DFT results

Within HSE06 on r2SCAN geometries, an O atom (bonded to 2 In and 1 Zn; to 3 In and 1 Zn without the defect; 2.88 Å from the defect) at an O vacancy holding one H (charge -1; as H on metal; the missing O was bonded to 4 In; nearest metals In at 1.9 Å, In at 2.0 Å, In at 2.3 Å, In at 2.9 Å and Zn at 3.7 Å) in amorphous indium zinc oxide with an atomic In:Zn ratio of 5:1 (remark: such values missed their lab check; a learned potential made the glass; it may ionize in a larger cell; metals trap two of the electrons, and in HSE06 such forms are almost never as stable as charge +1) is found to have a ¹⁷O quadrupolar coupling constant C_Q of 4.13 MHz.
Within LAK on r2SCAN geometries, an O atom (bonded to 2 In and 1 Ga; 3.57 Å from the defect) at an O vacancy (charge +2; the missing O was bonded to 1 In, 1 Ga and 1 Zn; nearest metals Zn at 2.7 Å, Zn at 2.7 Å, Ga at 2.8 Å, In at 3.1 Å and Ga at 3.6 Å) in amorphous indium gallium zinc oxide with an atomic ratio of In:Ga:Zn = 2:1:2 (remark: such values missed their lab check; a learned potential made the glass; includes a lasting rearrangement of the glass) is found to have a ¹⁷O quadrupolar coupling constant C_Q of 5.28 MHz.
An O atom (bonded to 2 Ga and 1 Zn; 3.94 Å from the defect) at an O vacancy (charge +2; the missing O was bonded to 2 Ga and 1 Zn; nearest metals Ga at 2.2 Å, Zn at 2.5 Å, Ga at 2.9 Å, Ga at 3.0 Å and Ga at 3.2 Å) in amorphous indium gallium zinc oxide with an atomic ratio of In:Ga:Zn = 1:4:1 was studied in r2SCAN (remark: such values missed their lab check; a learned potential made the glass; includes a lasting rearrangement of the glass), where its ¹⁷O quadrupolar coupling constant C_Q equals 4.22 MHz and its EFG tensor asymmetry equals 0.58.
An O atom (bonded to 3 In at 2.04 to 2.14 Å) in amorphous indium gallium oxide with an atomic In:Ga ratio of 3:1 (quenched sample no. 6, free of defects) was studied in r2SCAN with semicore states (remark: such values missed their lab check; a learned potential made the glass), where its ¹⁷O quadrupolar coupling constant C_Q equals 4.97 MHz.
Within LAK on r2SCAN geometries, an O atom (bonded to 2 Ga and 1 Zn; 2.92 Å from the defect) at an O vacancy holding one H (charge -1; as H on metal; the missing O was bonded to 3 Ga; nearest metals Ga at 1.9 Å, Ga at 2.0 Å, Ga at 2.5 Å, Ga at 2.9 Å and Zn at 3.0 Å) in amorphous gallium zinc oxide with an atomic Ga:Zn ratio of 5:1 (remark: such values missed their lab check; a learned potential made the glass; metals trap two of the electrons; includes a lasting rearrangement of the glass) is found to have a ¹⁷O quadrupolar coupling constant C_Q of 2.78 MHz.
An O atom (bonded to 1 In, 1 Ga and 2 Zn; to 1 In and 3 Zn without the defect; 1.72 Å from the defect) at an O vacancy (charge 0; the missing O was bonded to 2 Ga and 1 Zn; nearest metals Ga at 1.0 Å, Ga at 2.0 Å, Zn at 2.4 Å, Zn at 3.1 Å and Zn at 3.6 Å) in amorphous indium gallium zinc oxide with an atomic ratio of In:Ga:Zn = 1:3:6 was studied in LAK on r2SCAN geometries (remark: such values missed their lab check; a learned potential made the glass), where its ¹⁷O quadrupolar coupling constant C_Q equals 2.87 MHz.
An O atom (bonded to 1 In and 2 Ga; 2.65 Å from the defect) at an O vacancy holding one H (charge -1; as H on metal; the missing O was bonded to 2 In and 2 Ga; nearest metals Ga at 1.7 Å, Ga at 1.9 Å, In at 2.9 Å, In at 3.4 Å and In at 3.4 Å) in amorphous In-Ga-Zn oxide (In:Ga:Zn = 3:2:1) was studied in r2SCAN (remark: such values missed their lab check; a learned potential made the glass; it may ionize in a larger cell; metals trap two of the electrons, and in HSE06 such forms are almost never as stable as charge +1; includes a lasting rearrangement of the glass), where its ¹⁷O quadrupolar coupling constant C_Q equals 4.73 MHz and its EFG tensor asymmetry equals 0.74.
An O atom (bonded to 2 Ga and 1 Zn; 2.99 Å from the defect) at an O vacancy holding two H (charge +2; as one H on metal and a hydroxyl; the missing O was bonded to 2 Ga and 1 Zn; nearest metals Ga at 1.7 Å, Ga at 1.9 Å, Zn at 2.3 Å, Zn at 2.7 Å and Ga at 3.4 Å) in amorphous gallium zinc oxide with an atomic Ga:Zn ratio of 1:1 was studied in LAK on r2SCAN geometries (remark: such values missed their lab check; a learned potential made the glass), where its ¹⁷O quadrupolar coupling constant C_Q equals 5.57 MHz.